Calculated properties

CaHg3F8 (Pm-3m, #221) | r²SCAN (remark: doubtful: two programs disagree under PBEsol) | average Grüneisen parameter at 300 K: 2.080